Task: estimate the harmonic transition-state theory on rev-vdW-DF2 result for SiH₃Cl(ads) → SiH₂Cl(ads) + H(ads) over O-precovered (13.4 per nm²) Ru/Si-terminated RuSi(110) of the CsCl type (0.97 nm² of surface per periodic cell) (remark: this method missed its lab check on clean surfaces' barriers; the surface itself rearranges; the layer rearranges into a lower form than its reference; it may split as it lands; the layer has a lower arrangement that the search missed; counts from the reactant's rearranged layer; may include a further rebuilding of the surface; may be too fast, as any rise to the separated fragments isn't counted).
Answer: log10 of the forward rate constant in s⁻¹ (200 °C) -5.5, log10 of the forward rate constant in s⁻¹ (300 °C) -2.6 and log10 of the forward rate constant in s⁻¹ (400 °C) -0.6

Q: What does rev-vdW-DF2 with HSE06 band edges give for Ag_Hf in 1T-HfS₂ (space group P-3m1) (using elemental reference phases for the atomic chemical potentials) (remark: not checked against measurements)?
A: The formation energy with Fermi level in mid gap is 6.23 eV and the most stable charge with Fermi level in mid gap is -1 e.